Calculated properties

PET-OMat-S+D3(BJ) (machine-learned potential) run on Zr2Sn2PtS10 in P3m1, neutral S vacancy (site 7 of 10), 45-atom cell, from the pure elements finished: formation energy E_f = 1.77 eV
DFT (PBEsol) run on CaNi4Al8 in C2/m, neutral H interstitial, 26-atom cell, from the pure elements finished: formation energy E_f = 0.08 eV
DFT (PBEsol) run on YSiO in R-3m, neutral N interstitial, 24-atom cell, from the pure elements finished: formation energy E_f = 0.60 eV
HSE06 hybrid DFT run on Sr2MgIn7 in P-4m2, Sr_i^0 center, pure-element reservoirs, 40-atom supercell (remark: doubtful: it includes the strain energy of another functional's geometry) finished: formation energy E_f = 2.01 eV
HSE06 hybrid DFT run on LiCdBO3 in P-6, Li_Cd^0 center, pure-element reservoirs, 36-atom supercell (remark: doubtful: it includes the strain energy of another functional's geometry) finished: formation energy E_f = 0.94 eV
mBEEF run on Ta3GeN in Cmcm, Ge_N^0 center, pure-element reservoirs, 30-atom supercell (remark: doubtful: it includes the strain energy of another functional's geometry) finished: formation energy E_f = 4.45 eV
HSE06 hybrid DFT run on Ta2WAl in P4/mmm, Va_Al^0 center, pure-element reservoirs, 32-atom supercell (remark: doubtful: it includes the strain energy of another functional's geometry) finished: formation energy E_f = 3.04 eV
r2SCAN-L run on ordered Ta1.5Nb0.5TiC3 in P3m1, Va_Ta^0 center (site 1 of 3), pure-element reservoirs, 48-atom supercell (remark: doubtful: it includes the strain energy of another functional's geometry) finished: formation energy E_f = 3.80 eV
DFT (PBEsol) run on LaNi4Zn2 in I4/mmm, La_Zn^0 center, pure-element reservoirs, 28-atom supercell finished: formation energy E_f = 1.58 eV
HSE06 hybrid DFT run on MgRuAs in P-62m, neutral As vacancy (next to 3 Mg and 6 Ru), 54-atom cell, from the pure elements (remark: doubtful: it includes the strain energy of another functional's geometry) finished: formation energy E_f = 3.38 eV
SevenNet-0 (machine-learned potential) run on ZrNi8Zn3 in P3m1, Va_Ni^0 center (site 1 of 4), pure-element reservoirs, 36-atom supercell finished: formation energy E_f = 1.12 eV
r2SCAN meta-GGA run on CdHgZn2Te4 in Pmm2, neutral Zn vacancy, 32-atom cell, from the pure elements (remark: doubtful) finished: formation energy E_f = 2.25 eV
HSE06 hybrid DFT run on Hf3Ta2NbC6 in P-1, O_i^0 center, pure-element reservoirs, 24-atom supercell (remark: doubtful: it includes the strain energy of another functional's geometry) finished: formation energy E_f = 2.05 eV
DFT (PBEsol) run on TiMoAlN in P-3m1, Al_Ti^0 center, pure-element reservoirs, 32-atom supercell finished: formation energy E_f = 1.98 eV
HSE06 hybrid DFT run on Cu2ZnSiSSe3 in P1, Va_Cu^0 center, pure-element reservoirs, 40-atom supercell (remark: doubtful: it includes the strain energy of another functional's geometry) finished: formation energy E_f = 1.14 eV
MACE-MPA-0 (machine-learned potential) run on Ga6N5Sb in Pm, Va_N^0 center (site 3 of 5), pure-element reservoirs, 24-atom supercell finished: formation energy E_f = 0.64 eV